At the r²SCAN level, LiY2Tl (Fm-3m) shows a ΔH_f of -0.3 eV atom⁻¹. At the r²SCAN level, BaBeSiO4 (Cm) shows a ΔH_f of -3.2 eV atom⁻¹. According to r²SCAN, Hf3B4C (P63/mmc) has a ΔH_f of -1.0 eV atom⁻¹. According to r²SCAN, WMoF6 (P2/c) has a ΔH_f of -2.4 eV atom⁻¹. According to r²SCAN, La2ScAlO6 (R-3) has a ΔH_f of -3.7 eV atom⁻¹. At the r²SCAN level, LiLaTc2O6 (Pmc21) shows a ΔH_f of -2.3 eV atom⁻¹. According to HSE, Ag4BeF4 (F-43m) has a ΔH_f of -1.6 eV atom⁻¹. According to r²SCAN, K4PbO3 (P-1) has a ΔH_f of -1.3 eV atom⁻¹.